MS0 gives FeNiP (space group P-62m) (applied [11-20]–[0001] shear of +5.4%) an average DOS within approximately ±0.2 eV of the Fermi level of 0.363 states/eV per atom, a spin polarisation in the vicinity of the Fermi level of 9.69 % and a max. atomic spin moment m<sub>s</sub> of 1.871 Bohr magnetons. LDA gives Al<sub>4</sub>N<sub>3</sub>P (space group P-43m) (+0.75% biaxial strain parallel to (001)) a volume per atom of 12 Å³/atom. HISS gives MgBeGe2As4 (space group I-4) a calculated band gap E<sub>g</sub> of 1.7 eV. r2SCAN gives H<sub>4</sub>SnNI<sub>3</sub> (space group R3) a calculated band gap E<sub>g</sub> of 2.1 eV. rMS-RPBEl predicts that Hf<sub>4</sub>Nb<sub>4</sub>Ni<sub>3</sub>Pd (space group I4mm) (remark: doubtful: it includes the strain energy of another functional's geometry) has a ΔH<sub>f</sub> of -0.3 eV atom⁻¹. HSE06 gives Zr3RhSi3Ge2 (space group P-62m) (remark: doubtful) an average DOS within approximately ±0.2 eV of the Fermi level of 0.369 states/eV per atom. HSE06 predicts that K<sub>4</sub>AuICl<sub>2</sub> (space group P2/m) has a calculated band gap E<sub>g</sub> of 3.6 eV. r2SCAN gives Cu<sub>2</sub>HgGeTe<sub>2</sub>SSe (space group Cm) (uniaxial strain ∥ [001]: -1.2%) (remark: without LO-TO splitting) a highest Γ-point phonon frequency of 323 cm^-1. r2SCAN+D3(BJ) gives Al2ZrN2 (space group R-3m) an average DOS within approximately ±0.2 eV of the Fermi level of 0.215 states/eV per atom. PBEsol+D3(BJ) predicts that B<sub>4</sub>AsSb<sub>3</sub> (space group I-42m) has a calculated E<sub>g</sub>^dir of 0.767 eV. M06-SX gives Ni<sub>2</sub>In<sub>3</sub> (space group P-3m1) (uniaxial strain ∥ [11-20]: +1.6%) a calculated band gap E<sub>g</sub> of 0.0 eV. r2SCAN predicts that HfZr<sub>3</sub>Sb<sub>2</sub> (space group P1) (remark: doubtful: differences from other cells or methods may come from unequal k-meshes, smearings or other settings) has a maximum phonon frequency at Γ (simulation cell) of 263.9 cm^-1. HSE06 gives CaZnO<sub>2</sub> (space group P4/mmm) a lowest zone-centre optic mode frequency (negative when imaginary) of -244.0 cm^-1. r2SCAN predicts that Mg<sub>4</sub>SnSSe<sub>4</sub> (space group R3m) has a volume per atom of 21 Å³/atom. r2SCAN+SOC predicts that CdPbSSe (space group R3m) has a hole eff. mass (directional harmonic avg.) of 0.668 m0. r2SCAN+rVV10 gives HgMg<sub>3</sub>STe<sub>3</sub> (space group Amm2) a hole eff. mass (directional harmonic avg.) of 0.375 m0. PBEsol gives Pt<sub>3</sub>S (space group Cmcm) a lowest zone-centre optic mode frequency (negative when imaginary) of 32.59 cm^-1. r2SCAN predicts that La2InGe (space group P4/mmm) has a density of 6.819 g cm⁻³, a mean NN distance of 3.226 Å, a lattice parameter along the a axis of 3.980 Å, a unit cell dimension c of 7.153 Å and a mean distance between the germanium site and the 8 closest atoms of 3.216 Å. PBEsol gives CaGa2Se2Te2 (space group C2) a density of 4.884 g cm⁻³, a mean NN distance of 2.539 Å, a lattice parameter along the a axis of 9.335 Å, a lattice parameter b of 8.784 Å, a unit cell dimension c of 6.609 Å and an interaxial angle β in the conventional cell of 132.0 deg. vdW-DF3-opt2 predicts that WSiC<sub>2</sub> (space group Pmc2<sub>1</sub>) has a volume per atom of 11 Å³/atom. r2SCAN gives In<sub>2</sub>Ga<sub>2</sub>AsSb<sub>3</sub> (space group P3m1) a ΔH<sub>f</sub> of -0.2 eV atom⁻¹. PET-OMat-S (machine-learned potential) gives FeBiTe (space group P2<sub>1</sub>/c) (remark: doubtful: the cells may differ in a second way, such as a distortion that only some of them made, so their differences needn't come from the stated change; without LO-TO splitting) a highest Γ-point phonon frequency of 265 cm^-1. rVV10 predicts that HfTi<sub>2</sub>S<sub>4</sub>Se<sub>2</sub> (space group P-3m1) has an average DOS within approximately ±0.2 eV of the Fermi level of 0.199 states/eV per atom, an arithmetic mean of the Voigt and Reuss shear moduli of 24.43 GPa, an isotropic Young's modulus in the Voigt–Reuss–Hill (VRH) scheme of 60.75 GPa, a single-crystal elastic constant C11 of 124.8 GPa, a single-crystal elastic constant C12 of 28.04 GPa and a single-crystal elastic constant C13 of 13.66 GPa. HSE06+D3 predicts that YHBr<sub>2</sub> (space group P6<sub>3</sub>/mmc) (+2.4% biaxial strain parallel to (0001)) has a calculated E<sub>g</sub>^dir of 4.586 eV, a strain energy of 8.821 meV/atom and an average in-plane normal stress (+ tensile, − compressive) of 2.542 GPa.